With HSE06, we obtain for substitutional oxygen on the nitrogen site paired with the hydrogen interstitial (O$_{\mathrm{N}}$–H$_{\mathrm{i}}$) in hexagonal BN (at the measured lattice, charge +1, spin 1/2, about Cs symmetry, nucleus: N with 3 B at 1.46 Å, 1.81 Å from the atom with the most spin) a local p-channel spin population (PAW-sphere projection) of 0.114 electrons.
With HSE06, we obtain for substitutional yttrium on the aluminum site paired with substitutional zinc on the aluminum site (YAl–ZnAl) in α-Al$_2$O$_3$ (charge +1, spin 1, about C1 symmetry, nucleus: O with 3 Al at 1.89 to 2.11 Å, with the most spin) a local p-channel spin population (PAW-sphere projection) of 0.610 electrons.